Calculated properties

Cd2Pr, slab model of the (10-10) surface, ~9 Å thick by PBEsol → vacuum work function 4.22 eV